Calculated properties

Calculations on the aqueous conversion of [Ti(C2O4)3]²⁻ (distorted octahedral, singlet, ligand bound by 6 carboxyl O) to [Ti(C2HO4)(C2O4)2(OH)]²⁻ (octahedral, singlet, ligand bound by 5 carboxyl O, protonated at carboxyl O) (balanced by liquid water; ligand, in any protonation state: oxalate) with PBE0-D3(BJ)/SMD//B3LYP-D4 with no outer waters (remark: not checked against measurements) yield a standard Gibbs energy change at 25 °C of 27.8 kJ mol⁻¹. With PBE0-D3(BJ)/SMD//B3LYP-D4 with no outer waters, we obtain for the aqueous conversion of [In(C2H3N3)2(OH)(H2O)3]²⁺ (octahedral, singlet, ligand bound by 2 ring N, protonated at ring N ×2) to [In(C2H2N3)(C2H3N3)(H2O)4]²⁺ (octahedral, singlet, ligand bound by 2 ring N, protonated at ring N) (balanced by liquid water; ligand, in any protonation state: 1,2,4-triazole) (remark: not checked against measurements) a standard Gibbs energy change at 25 °C of 5.2 kJ mol⁻¹. With PBE0-D3(BJ)/SMD//B3LYP-D4 with no outer waters, we obtain for the aqueous conversion of [Ti(C2H8O7P2)(OH)2(H2O)2]²⁺ (octahedral, singlet, ligand bound by 2 phosphoryl O, protonated at alcohol O and phosphoryl O ×4) to [Ti(C2H6O7P2)(H2O)5]²⁺ (pentagonal bipyramidal, singlet, ligand bound by 2 phosphoryl O, protonated at alcohol O and phosphoryl O ×2) (balanced by liquid water; ligand, in any protonation state: 1-hydroxyethane-1,1-diphosphonate) (remark: not checked against measurements) a standard Gibbs energy change at 25 °C of 36.0 kJ mol⁻¹. Calculations on the aqueous conversion of [Hf(C8H4O4)(OH)2(H2O)3] (distorted pentagonal bipyramidal, singlet, ligand bound by 2 carboxyl O) to [Hf(C8H4O4)(OH)2(H2O)2] (octahedral, singlet, ligand bound by 2 carboxyl O) (balanced by liquid water; ligand, in any protonation state: phthalate) with r2SCAN-D4/SMD//B3LYP-D4 with no outer waters (remark: not checked against measurements) yield a standard Gibbs energy change at 25 °C of -5.0 kJ mol⁻¹. Calculations on the aqueous conversion of [TiCl(OH)3(H2O)2]⁻ (octahedral, doublet) to [TiCl(OH)3(H2O)]⁻ (trigonal bipyramidal, doublet) (balanced by liquid water) with ωB97M-V/SMD//B3LYP-D4 with 12 explicit outer waters and a learned potential's vibrations (remark: not checked against measurements; unsure by about 10 kJ/mol) yield a standard Gibbs energy change at 25 °C of 16.0 kJ mol⁻¹. With ωB97M-V/SMD//B3LYP-D4 with no outer waters, we obtain for the aqueous conversion of [Cr(C2H8N2)2(H2O)2]³⁺ (octahedral, quartet, ligand bound by 4 amine N) to [Cr(C2H9N2)2(OH)2(H2O)2]³⁺ (octahedral, quartet, ligand bound by 2 amine N, protonated at amine N ×2) (balanced by liquid water; ligand, in any protonation state: ethylenediamine) (remark: not checked against measurements) a standard Gibbs energy change at 25 °C of 31.0 kJ mol⁻¹. Calculations on the aqueous conversion of [VCl2(OH)2(H2O)2]⁻ (octahedral, triplet) to [VCl2(OH)2(H2O)]⁻ (trigonal bipyramidal, triplet) (balanced by liquid water) with LC-ωPBE-D3(BJ)/SMD//B3LYP-D4 with no outer waters (remark: not checked against measurements) yield a standard Gibbs energy change at 25 °C of -10.4 kJ mol⁻¹. With r2SCAN-D4/SMD//B3LYP-D4 with no outer waters, we obtain for the aqueous conversion of [ReO3(H2PO4)(H2O)2] (distorted octahedral, singlet, ligand bound by 1 phosphoryl O, protonated at phosphoryl O ×2) to [ReO3(H3PO4)(OH)] (trigonal bipyramidal, singlet, ligand bound by 1 phosphoryl O, protonated at phosphoryl O ×3) (balanced by liquid water; ligand, in any protonation state: phosphate) (remark: not checked against measurements) a standard Gibbs energy change at 25 °C of 0.2 kJ mol⁻¹.